DFT results

| compound | symmetry | functional | magnetic moment [μB per atom] |
|---|---|---|---|
| MoCdLa$_{2}$O$_{6}$ | R$\bar{3}$, #148 | PBE | 0.20 |
| RuAlLa$_{2}$O$_{6}$ | R$\bar{3}$, #148 | PBEsol | 0.09 |